Simulation summary

P63mc BeO(10-10) on P63/mmc Ru(10-10) | r2SCAN+rVV10 (remark: this method missed its lab check) | out-of-plane static dielectric constant of the film 6.70
P21/m PbTi3O7(101) on P63/m LaBr3(10-10) | r2SCAN+rVV10 with HSE06 band edges | VBM of PbTi₃O₇ relative to LaBr₃ -0.49 eV | CBM of PbTi₃O₇ relative to LaBr₃ -1.61 eV